gas-phase reaction Ta(tBu)Cl4 → TaHCl4 + Me2C=CH2
functional: CCSD(T)//PBE0-D3(BJ)
remark: not checked against measurements
ΔH_rxn at 298 K: 90.4 kJ mol⁻¹

amorphous HfO2 film on amorphous Al2O3, O atom (bonded to 1 Al at 1.83 Å and 2 Hf at 2.09 to 2.13 Å; 2.8 Å from the defect's centre; 1.7 Å into the amorphous HfO2 from the interface) at an O vacancy (charge 0; 3.1 Å into the amorphous HfO2 from the interface) in a stack
functional: HSE06
remark: one small model of the interface
IAO atomic charge of oxygen in the electronic ground state: -0.83 e